Within a mean-field microkinetic model on r²SCAN+rVV10//rev-vdW-DF2 (worse than guessing on published processes), the three-step CpRu(CO)2Et/O2/H2 thermal ALD process for Ru on Ru(10-11) (doses: 10 Pa for 2 s then 100 Pa for 10 s then 100 Pa for 10 s, with 5 s purges) (remark: this model missed its lab check; the model has no sink for the precursor's carbon, so any that stays limits growth; no sign that the precursor is stable; saturation is unsure, as dense layers rebuild the surface) is found to have a maximum deposition temperature within the ALD window, scanned from 50 to 400 °C of 400 °C.
Within a mean-field microkinetic model on optB88-vdW//rev-vdW-DF2 (worse than guessing on published processes), Rh thermal ALD on Rh(100) (precursor: RhCp(1,3-butadiene), first reactant: O3, second reactant: H2) (doses: 10 Pa for 2 s then 100 Pa for 10 s then 100 Pa for 10 s, with 5 s purges) (remark: this model missed its lab check; the precursor already loosens a ligand as it lands; the model has no sink for the precursor's carbon, so any that stays limits growth; no sign that the precursor is stable; saturation is unsure, as dense layers rebuild the surface; the window has gaps) is found to have a maximum deposition temperature within the ALD window, scanned from 50 to 400 °C of 400 °C.